With DFT (r2SCAN), we obtain for Zn2Mg3Ca4 (C2/m) an absorptive part of the interband relative permittivity at 0.5 eV of 102, an absorptive part of the interband relative permittivity at 0.75 eV of 64, an absorptive part of the interband relative permittivity at 1 eV of 41, an absorptive part of the interband relative permittivity at 1.25 eV of 24, an absorptive part of the interband relative permittivity at 1.5 eV of 16 and an absorptive part of the interband relative permittivity at 2 eV of 8.8.

With DFT (r2SCAN), we obtain for Ti3Nd2O8Cl2 (Pbcn) an electron density-of-states effective mass of 12 m_e, a N_C (300 K) of 1.1e+21 cm⁻³, a CB1–CB2 separation of 0.00 eV, a valence-band hole effective mass of 2.1 m_e, a hole DOS effective mass of 2.4 m_e and an effective density of states at the valence band edge at 300 K of 9.3e+19 cm⁻³.

Calculations on AuScTe2 (P21/c) with r2SCAN+rVV10 yield a ΔH_f of -0.84 eV/atom.

With r2SCAN+rVV10, we obtain for Cs3TlIn2Br6 (C2/m) a cell volume per atom of 41.0 Å³/atom.